First-principles data

At the hybrid DFT (HSE06) level, CsSbTe₂ (space group R3̄m) shows a formation energy from the elements of -0.56 eV/atom.